ordered Sn0.125Ge0.875Te in R3m
functional: hybrid DFT (HSE06)
calculated band gap with SOC: 0.51 eV

Ga2Sn5Y4 in P2/m
functional: DFT (r2SCAN)
hyperbolic bandwidth: 0.00 eV
mean imaginary dielectric constant ε₂ due to interband transitions at wavelengths of 800 to 2500 nm: 33

Ti3CuN in Cmcm
functional: DFT (r2SCAN)
density of electronic states at ε_F: 0.74 per eV per atom

Br2NiS6 in P-1
functional: r2SCAN+rVV10
electron effective mass m_e* at 13° to [1−10]: 0.62 m_e
effective mass of electrons at an angle of 14° to the crystallographic c axis: 3.5 m_e
electron effective mass m_e* at 26° to [110]: 15 m_e